Task: estimate the r²SCAN+D3(BJ) result for cubic CH4 [I-43m] (remark: doubtful: two programs disagree under rVV10).
Answer: volume 9.2 Å3/atom

Q: What does PBEsol+SOC give for tetragonal CrLaO4 [I41/a] (spins alternating (001) planes)?
A: The total magnetic moment per atom is 0.00 μB/atom.